Calculated properties

We ran OFR2 on In3S4 (C2/m) and found that its D(E) averaged from about 0.2 eV below to about 0.2 eV above EF is 0.169 states/eV per atom and its E − E(Fd-3m) is -1.39 meV/atom.